Calculations on Pt2ZnSi2 (C2/m) with HSE yield a density of states within about 0.4 eV of the Fermi level of 0.217 states/eV per atom, a shear modulus (Hill average) of 67.83 GPa, a Young's modulus (Hill average) of 178.4 GPa and a Poisson's ratio (Hill average) of 0.316.
Calculations on a neutral Sb vacancy (V_Sb) in Ag6SnSb (No. 123) (cell size N_atoms = 32) with SCAN+rVV10 yield a density of states within about 0.4 eV of the Fermi level of 0.286 states/eV per atom.
Calculations on La2Ni3Pd2Au2 (No. 42) with LDA yield a density of states within about 0.4 eV of the Fermi level of 0.652 states/eV per atom.
With r2SCAN+rVV10, we obtain for a neutral Ni self-interstitial (Ni_i) in Y2Ni4ZnAs3 (No. 115) (cell size N_atoms = 30) a density of states within about 0.4 eV of the Fermi level of 0.491 states/eV per atom.
With GGA-PBEsol, we obtain for a neutral Ag vacancy (V_Ag) in MgY3Ag4 (No. 123) (cell size N_atoms = 32) a density of states within about 0.4 eV of the Fermi level of 0.776 states/eV per atom.
Calculations on 1T-NbS2 (No. 164) with rVV10 yield a density of states within about 0.4 eV of the Fermi level of 0.558 states/eV per atom.
With GGA-PBEsol, we obtain for O substituting for N (next to 1 Hf and 5 Ti) in HfTi2VN4 (P4mm) (1 in 16) a density of states within about 0.4 eV of the Fermi level of 0.539 states/eV per atom.
With r²SCAN, we obtain for a neutral O vacancy (V_O) (next to 2 Sn) in Ba4CaSn3O12 (No. 229) (cell size N_atoms = 40) a density of states within about 0.4 eV of the Fermi level of 0.635 states/eV per atom.
With HSE, we obtain for RhZnSn (No. 216) a density of states within about 0.4 eV of the Fermi level of 0.378 states/eV per atom.
Calculations on a Pt dopant on an Ir site (Pt_Ir) (site 1 of 3) in Ir5Al (No. 65) (1/30 substitution) with optB88-vdW yield a density of states within about 0.4 eV of the Fermi level of 0.872 states/eV per atom.
Calculations on a Ca dopant on a Nb site (Ca_Nb) in NbRh3 (No. 221) (25% Ca-doped) with r2SCAN+SOC yield a density of states within about 0.4 eV of the Fermi level of 0.787 states/eV per atom.
Calculations on a neutral Ge vacancy (V_Ge) (4-fold site) in Sr2ZnGa4Ge3 (No. 115) (cell size N_atoms = 40) with r²SCAN yield a density of states within about 0.4 eV of the Fermi level of 0.272 states/eV per atom.